DFT results

We ran PET-MAD-S 1.6 (machine-learned potential) on KGaSe2 [I4/mcm] and found that its elastic constant C44 is 15.01 GPa, its Poisson's ratio (Hill average) is 0.219, its longitudinal speed of sound in a polycrystal is 3.476 km/s, its transverse speed of sound in a polycrystal is 2.084 km/s and its elastic Debye temperature is 230.8 K.
We ran SevenNet-0 (machine-learned potential) on SrAg2Se2 [P-3m1] and found that its elastic constant C44 is 12.40 GPa, its Poisson's ratio (Hill average) is 0.357, its longitudinal speed of sound in a polycrystal is 3.286 km/s, its transverse speed of sound in a polycrystal is 1.549 km/s and its elastic Debye temperature is 176.9 K.
We ran SevenNet-0 (machine-learned potential) on LaCuP [P63/mmc] and found that its elastic constant C44 is 20.70 GPa, its Poisson's ratio (Hill average) is 0.371, its longitudinal speed of sound in a polycrystal is 4.226 km/s, its transverse speed of sound in a polycrystal is 1.912 km/s and its elastic Debye temperature is 235.2 K.
When Ta2MoPd [Fm-3m] is calculated with LDA, the elastic constant C44 is 102.0 GPa, the Poisson's ratio (Hill average) is 0.376, the longitudinal speed of sound in a polycrystal is 4.805 km/s, the transverse speed of sound in a polycrystal is 2.142 km/s and the elastic Debye temperature is 285.6 K.
We ran PET-OMat-S+D3(BJ) (machine-learned potential) on Mg2CdHg4Se7 [R3m] and found that its elastic constant C44 is 12.26 GPa, its Poisson's ratio (Hill average) is 0.367, its longitudinal speed of sound in a polycrystal is 3.236 km/s, its transverse speed of sound in a polycrystal is 1.482 km/s and its elastic Debye temperature is 163.1 K.
When Zr2VCr [R-3m] is calculated with MACE-MPA-0 (machine-learned potential), the elastic constant C44 is 38.87 GPa, the highest zone-centre vibration of the computed cell is 169.5 cm⁻¹, the Poisson's ratio (Hill average) is 0.351, the longitudinal speed of sound in a polycrystal is 4.474 km/s, the transverse speed of sound in a polycrystal is 2.144 km/s and the elastic Debye temperature is 274.0 K.
We ran PET-OMat-S (machine-learned potential) on Nb2WMo2 [I4/mmm] and found that its elastic constant C44 is 61.21 GPa, its Poisson's ratio (Hill average) is 0.348, its longitudinal speed of sound in a polycrystal is 5.428 km/s, its transverse speed of sound in a polycrystal is 2.620 km/s and its elastic Debye temperature is 342.4 K.
Measurements on PbMoO4 (I41/a) find a C44 of 26.7 GPa (single crystal), a Poisson's ratio of 0.35, a longitudinal speed of sound of 3630 m/s, or 3.63 km/s, a transverse speed of sound of 1.876 km/s (298 K, Hill average from single-crystal elastic constants, ultrasonic pulse) and a Debye temperature of 190 K (scheelite, from elastic constants). We ran PBEsol on wulfenite (lead molybdenum oxide) [I41/a] and found that its elastic constant C44 is 26.14 GPa, its highest zone-centre vibration of the computed cell is 860.3 cm⁻¹, its Poisson's ratio (Hill average) is 0.341, its longitudinal speed of sound in a polycrystal is 3.996 km/s, its transverse speed of sound in a polycrystal is 1.965 km/s and its elastic Debye temperature is 268.2 K.
When Al6N4PAs [P3m1] is calculated with PET-OMAD-S (machine-learned potential), the elastic constant C44 is 29.77 GPa, the Poisson's ratio (Hill average) is 0.359, the Vickers hardness (empirical estimate) is 5.713 GPa, the longitudinal speed of sound in a polycrystal is 7.162 km/s, the transverse speed of sound in a polycrystal is 3.362 km/s and the elastic Debye temperature is 474.5 K.
We ran Stillinger-Weber (force field) on HgZn3S3Te [R3m] and found that its elastic constant C44 is 20.96 GPa, its Poisson's ratio (Hill average) is 0.383, its longitudinal speed of sound in a polycrystal is 4.777 km/s, its transverse speed of sound in a polycrystal is 2.081 km/s and its elastic Debye temperature is 246.1 K.
We ran PET-OMAD-S (machine-learned potential) on Y2ZnAl [P4/mmm] and found that its elastic constant C44 is 54.66 GPa, its Poisson's ratio (Hill average) is 0.259, its longitudinal speed of sound in a polycrystal is 4.587 km/s, its transverse speed of sound in a polycrystal is 2.617 km/s and its elastic Debye temperature is 307.8 K.
When CoNiCuAl2 [P3m1] is calculated with EAM (force field), the elastic constant C44 is 21.36 GPa, the Poisson's ratio (Hill average) is 0.405, the longitudinal speed of sound in a polycrystal is 5.014 km/s, the transverse speed of sound in a polycrystal is 2.002 km/s and the elastic Debye temperature is 274.4 K.
When Ti3Nb3Ir2 [R32] is calculated with MACE-MPA-0 (machine-learned potential), the elastic constant C44 is 42.41 GPa, the Poisson's ratio (Hill average) is 0.392, the longitudinal speed of sound in a polycrystal is 4.854 km/s, the transverse speed of sound in a polycrystal is 2.045 km/s and the elastic Debye temperature is 271.1 K.
When TiZrCu2 [P4mm] is calculated with MACE-MPA-0 (machine-learned potential), the elastic constant C44 is 70.92 GPa, the Poisson's ratio (Hill average) is 0.317, the longitudinal speed of sound in a polycrystal is 5.169 km/s, the transverse speed of sound in a polycrystal is 2.675 km/s and the elastic Debye temperature is 353.7 K.
We ran PET-OMat-S (machine-learned potential) on IrRh5Ni3 [P31m] and found that its elastic constant C44 is 112.7 GPa, its Poisson's ratio (Hill average) is 0.270, its longitudinal speed of sound in a polycrystal is 5.697 km/s, its transverse speed of sound in a polycrystal is 3.197 km/s and its elastic Debye temperature is 448.5 K.
We ran PBEsol on Cd2Zn3Se3Te2 [R3m] and found that its elastic constant C44 is 17.23 GPa, its Poisson's ratio (Hill average) is 0.332, its longitudinal speed of sound in a polycrystal is 3.720 km/s, its transverse speed of sound in a polycrystal is 1.867 km/s and its elastic Debye temperature is 208.3 K.
When Hf2ZrN2 [R3m] is calculated with PET-MAD-S 1.6 (machine-learned potential), the elastic constant C44 is 47.76 GPa, the Poisson's ratio (Hill average) is 0.301, the longitudinal speed of sound in a polycrystal is 5.043 km/s, the transverse speed of sound in a polycrystal is 2.691 km/s and the elastic Debye temperature is 370.5 K.
We ran SevenNet-l3i5 (machine-learned potential) on TiCuGe [P4/nmm] and found that its elastic constant C44 is 52.55 GPa, its Poisson's ratio (Hill average) is 0.330, its longitudinal speed of sound in a polycrystal is 5.455 km/s, its transverse speed of sound in a polycrystal is 2.748 km/s and its elastic Debye temperature is 373.1 K.
We ran PET-MAD-S 1.6 (machine-learned potential) on HgBe4STe4 [R3m] and found that its elastic constant C44 is 29.35 GPa, its Poisson's ratio (Hill average) is 0.270, its longitudinal speed of sound in a polycrystal is 4.069 km/s, its transverse speed of sound in a polycrystal is 2.283 km/s and its elastic Debye temperature is 265.5 K.
We ran PET-OMAD-S (machine-learned potential) on Mg3BN3 [P4/mmm] (at 5 GPa) and found that its elastic constant C44 is 39.18 GPa and its Poisson's ratio (Hill average) is 0.287.
When RbZnSbCl6 [P312] is calculated with PET-OMAD-S+D3(BJ) (machine-learned potential), the elastic constant C44 is 9.28 GPa, the Poisson's ratio (Hill average) is 0.381, the longitudinal speed of sound in a polycrystal is 2.767 km/s, the transverse speed of sound in a polycrystal is 1.216 km/s and the elastic Debye temperature is 133.3 K.
We ran PET-MAD-S 1.6 (machine-learned potential) on CsLiGeF6 [P312] and found that its elastic constant C44 is 14.21 GPa, its Poisson's ratio (Hill average) is 0.302, its longitudinal speed of sound in a polycrystal is 3.611 km/s, its transverse speed of sound in a polycrystal is 1.925 km/s and its elastic Debye temperature is 250.8 K.
We ran PET-MAD-S 1.6 (machine-learned potential) on MgY2B6 [P6/mmm] and found that its elastic constant C44 is 102.1 GPa, its Poisson's ratio (Hill average) is 0.166, its longitudinal speed of sound in a polycrystal is 8.199 km/s, its transverse speed of sound in a polycrystal is 5.190 km/s and its elastic Debye temperature is 755.8 K.
When PbGe5 [P63mc] is calculated with PET-OMAD-S (machine-learned potential), the elastic constant C44 is 18.82 GPa, the Poisson's ratio (Hill average) is 0.307, the longitudinal speed of sound in a polycrystal is 3.685 km/s, the transverse speed of sound in a polycrystal is 1.944 km/s and the elastic Debye temperature is 219.5 K.